According to HSE06 hybrid DFT, a V_O–H complex near the interface of Al2O3 with As-terminated GaAs(001) (located 1.8 Å into the amorphous Al2O3 film from interface 1, the upper As-terminated (001) GaAs surface) (remark: one site in one model; this method missed its lab check) has a transition level above valence band of GaAs (+1/-1) of 0.32 eV.

At the r2SCAN meta-GGA level, a near-interface interstitial H atom in the HfO2-on-GaAs(110) stack (1.7 Å into the amorphous HfO2 from interface 2, the lower (110) face of GaAs against HfO2, bonded to 1 O at charge +1, bonded to 1 Ga + 1 Hf at charge -1) (remark: one site in one model; one charge is only metastable; the H stays a proton, with its electrons on the stack's own atoms; the same calculation in HSE06 missed its lab check) shows a transition level above valence band of GaAs (+1/0) of 1.24 eV.